formula & symmetry & system & theory & remark & result \\
\hline
ordered Mg$_{0.75}$Cd$_{0.25}$Se$_{0.5}$Te$_{0.5}$ & Pmmm & - & MS2 & doubtful & hole mass (harmonic mean over directions) 0.827 m_e \\
half-Heusler FeTaSb & - & uniaxial strain ∥ [110]: +1.5% & LDA+SOC & doubtful & hole mass (harmonic mean over directions) 0.991 m_e \\
ordered CdSe$_{0.75}$Te$_{0.25}$ & Cm & - & vdW-DF-cx & doubtful: the gap is so narrow that the bands may be inverted & hole mass (harmonic mean over directions) 0.107 m_e \\
rutile GeO$_2$ & - & +1% biaxial (001) strain at constant perpendicular cell length & DFT-PBEsol & - & hole mass (harmonic mean over directions) 1.292 m_e; energy relative to the unstrained cell 2.236 meV/atom; mean in-plane stress, positive in tension 4.302 GPa \\
ordered Sc$_{0.5}$In$_{0.5}$N & Cm & - & DFT (LDA) & doubtful & hole mass (harmonic mean over directions) 0.611 m_e \\
Ta$_2$CaLi$_2$O$_7$ & I4/mmm & in the Li$_2$SrTa$_2$O$_7$ lattice & DFT-PBE & - & hole mass (harmonic mean over directions) 1.600 m_e \\
elpasolite-type InAgCs$_2$F$_6$ & - & uniaxial strain ∥ [001]: -1.5% & GLLB-SC & doubtful & hole mass (harmonic mean over directions) 1.490 m_e \\
CSiO4 & P321 & - & MS2 & - & hole mass (harmonic mean over directions) 1.611 m_e \\
ordered Hf$_{0.75}$Ti$_{0.25}$O$_2$ & P$\bar{4}$2m & in the Hf$_3$ZrO$_8$ lattice & MS2 & doubtful & hole mass (harmonic mean over directions) 2.529 m_e \\
TaScPb$_2$O$_6$ & P4/mmm & - & DFT-r2SCAN & doubtful & hole mass (harmonic mean over directions) 0.518 m_e \\
ordered Sn$_{0.5}$Si$_{0.25}$Ge$_{0.25}$O$_2$ & Immm & +3% isotropic strain within the (001) plane & DFT-PBE & - & hole mass (harmonic mean over directions) 1.442 m_e; energy relative to the unstrained cell 32.45 meV/atom; mean in-plane stress, positive in tension 15.48 GPa \\
Ga$_2$CS & R3m & - & WC & - & hole mass (harmonic mean over directions) 0.279 m_e \\
half-Heusler PtHfGe & - & - & DFT-PBE & - & hole mass (harmonic mean over directions) 0.299 m_e; shear modulus (Hill average) 61.01 GPa; Young's modulus (Hill average) 161.3 GPa; elastic constant C11 208.4 GPa; elastic constant C12 122.5 GPa \\
Nb$_2$PbO$_6$ & R3 & - & DFT-PBE & - & hole mass (harmonic mean over directions) 2.206 m_e \\
SiZr2TiO8 & C2/m & - & DFT-r2SCAN & - & hole mass (harmonic mean over directions) 1.988 m_e \\
ordered K$_{0.5}$Na$_{0.5}$SbO$_3$ & R3 & - & DFT-PBE & doubtful & hole mass (harmonic mean over directions) 4.986 m_e \\
TiSiC$_2$ & R3m & - & RPBE & - & hole mass (harmonic mean over directions) 1.443 m_e \\
ordered Zr$_{0.25}$Ti$_{0.75}$O$_2$ & C222 & uniaxial strain ∥ [001]: +1% & DFT-PBE & doubtful & hole mass (harmonic mean over directions) 2.575 m_e \\
ordered Hf$_{0.25}$Zr$_{0.25}$Ti$_{0.5}$O$_2$ & Pm & +1.6% isotropic strain within the (001) plane & GLLB-SC & doubtful & hole mass (harmonic mean over directions) 3.751 m_e \\
Sn$_2$PbBaO$_6$ & P4/mmm & - & DFT-r2SCAN & doubtful & hole mass (harmonic mean over directions) 1.429 m_e \\
Mo$_2$ScCsO$_8$ & P$\bar{3}$m1 & uniaxial strain ∥ [1$\bar{1}$00]: -0.5% & DFT-r2SCAN & doubtful & hole mass (harmonic mean over directions) 3.477 m_e \\
ordered Sn$_{0.125}$Si$_{0.875}$C & Cm & - & DFT-r2SCAN & - & hole mass (harmonic mean over directions) 0.682 m_e \\
GaIn$_5$P$_3$As$_3$ & Cm & - & DFT-PBE & doubtful: the gap is so narrow that the bands may be inverted & hole mass (harmonic mean over directions) 0.052 m_e \\
Nb$_2$CaO$_6$ & P4$_2$/mnm & -3.6% isotropic strain within the (001) plane & DFT-PBE & - & hole mass (harmonic mean over directions) 2.260 m_e \\
ordered CdS$_{0.2}$Se$_{0.4}$Te$_{0.4}$ & Imm2 & - & DFT-r2SCAN & - & hole mass (harmonic mean over directions) 0.234 m_e \\
GeSn$_2$N$_4$ & P2$_1$/m & - & DFT-PBE & doubtful & hole mass (harmonic mean over directions) 5.419 m_e \\
ordered Cd$_{0.5}$Zn$_{0.5}$S & P3m1 & +2% isotropic strain within the (0001) plane & DFT-PBEsol & - & hole mass (harmonic mean over directions) 0.381 m_e; energy relative to the unstrained cell 5.757 meV/atom; mean in-plane stress, positive in tension 2.205 GPa \\
BiNaO$_2$ & C2/c & uniaxial strain ∥ [001]: +0.75% & PBE+D4 & - & hole mass (harmonic mean over directions) 0.448 m_e; energy relative to the unstrained cell 0.340 meV/atom; uniaxial stress, positive in tension 0.899 GPa \\
ordered Ga$_{0.75}$Al$_{0.25}$P$_{0.75}$As$_{0.25}$ & Cm & uniaxial strain ∥ [010]: -3% & DFT-PBEsol & - & hole mass (harmonic mean over directions) 0.201 m_e; energy relative to the unstrained cell 8.134 meV/atom; uniaxial stress, positive in tension -4.102 GPa \\
TiFe$_2$PbO$_6$ & R3 & - & PW91 & - & hole mass (harmonic mean over directions) 1.946 m_e; largest spin moment on one atom 3.750 μB \\
Hf$_2$CaPbO$_6$ & P4/mmm & - & DFT-PBE & doubtful & hole mass (harmonic mean over directions) 1.582 m_e \\
Ga2Al2PAs3 & Cm & -1% uniaxial strain along [100] & DFT-r2SCAN & - & hole mass (harmonic mean over directions) 0.244 m_e; energy relative to the unstrained cell 0.963 meV/atom; uniaxial stress, positive in tension -1.393 GPa \\